Computed values

DFT-PBEsol gives Al2Ga3P2Sb3 (I-4m2) a C33 of 94.98 GPa, a C44 of 43.98 GPa, a ν (Hill average) of 0.262, an empirical Vickers hardness estimate of 5.358 GPa, a longitudinal sound velocity v_l (polycrystalline) of 4.915 km/s and a transverse acoustic velocity v_T in polycrystalline form of 2.790 km/s.